Simulation summary

Task: estimate the r²SCAN+rVV10 result for a single CO₂ molecule on pristine unsupported hexagonal BL SiO₂ (physisorbed configuration).
Answer: shortest distance from the molecule's O to the sheet's O 3.19 Å, longest C-O bond length in the molecule 1.169 Å, largest displacement of an atom of the sheet 0.03 Å and net spin moment 0.00 μB

Task: estimate the r²SCAN+rVV10 result for one molecule of CO on a suspended monolayer h-BN membrane lacking one nitrogen atom and the three atoms bonded to it (all 6 pore-rim atoms replaced by oxygen) (physisorbed configuration).
Answer: shortest distance from the molecule's O to the sheet's O 3.16 Å, shortest distance from the molecule's O to the sheet's B 3.42 Å, O-C bond length in the molecule 1.135 Å, largest displacement of an atom of the sheet 0.10 Å and net spin moment 0.00 μB